Calculated properties

compound; case; theory; remark; metastable (-4/-3) defect level above the top of the valence band [eV]; metastable (-4/-3) defect level below the bottom of the conduction band [eV]
monoclinic hafnium oxide; (Sn_{Hf}–Ba_{Hf}) defect complex; hybrid DFT (HSE06); "some electrons of Ba_Hf–Sn_Hf(-4) may be the host's own; the host may rearrange around Ba_Hf–Sn_Hf(-4)"; 4.65; 1.04